Computed values

Within r2SCAN molecular dynamics, one impact of a neutral 50 eV Ar atom on hydroxylated monoclinic HfO2(001), with 7.6 bridging OH per nm², after adding 7.6 HF per nm² (incident along the normal, aimed at a point 0.1 Å from the highest Hf atom, on a line that passes 0.70 Å from F at the top and 1.99 Å from H at the top, slab at 0 K, depths below the host's highest atom, negative above it) (remark: the total energy wasn't well conserved; one trajectory, not a mean) is found to have an instantaneous slab kinetic energy (t = 174.6 fs) of 14.02 eV and an instantaneous slab kinetic energy (t = 376.8 fs) of 10.03 eV.